Computed values

crystal  space group  case  method  mean transverse strain ε_trans [%]
15R-ZnS  R3m  +2.4% uniaxial strain along [11-20]  r2SCAN  -0.704
CdZn3S3Te  P3m1  -1.5% uniaxial strain along [1-100]  HSE06  0.447
Ga2AlN3  P3m1  uniaxially strained by -1.5% along [0001]  r2SCAN  0.262
Ga3PAs2  P3m1  uniaxially strained by +1.5% along [0001]  r2SCAN  -0.239
Ba3SrNb2O9  P-3m1  uniaxially strained by +3% along [11-20]  r2SCAN  -1.030
In7PAs6  R3m  +1% uniaxial strain along [11-20]  r2SCAN  -0.275
HfZrTa2Ge2  I4mm  uniaxially strained by -1% along [110]  r2SCAN  0.146
Cs2HfBr5I  I4mm  uniaxially strained by +2% along [110]  r2SCAN  -0.560